Computed values

Q: What does r2SCAN+rVV10 give for Zr(NMe2)4 adsorbed on fluorinated bixbyite In2O3(111), with 3.4 bridging F per nm² (coverage 0.56 per nm², intact) (remark: a bond of the surface opens)?
A: The shortest N_ads–In_surf bond distance is 2.29 Å, the shortest Zr_ads–F_surf bond distance is 2.10 Å, the largest adsorption-induced change in Zr-N bond length is 0.209 Å, the largest adsorption-induced change in C-N bond length is 0.042 Å and the largest adsorption-induced change in C-H bond length is -0.012 Å.